{"formula": "wurtzite-type ZnO with cadmium substituted on 25% of the cation sites", "case": "(0001) epitaxial film, 0% biaxial strain, alloy modeled by one Zn₃₆Cd₁₂O₄₈ SQS", "xc": "r2SCAN+rVV10", "mean Z* of Zn normal to the c axis [e]": 2.14, "average Born effective charge of Zn along the c axis [e]": 2.16, "mean Z* of Cd normal to the c axis [e]": 2.23, "average Born effective charge of Cd along the c axis [e]": 2.28, "mean Z* of O normal to the c axis [e]": -2.16, "average Born effective charge of O along the c axis [e]": -2.19}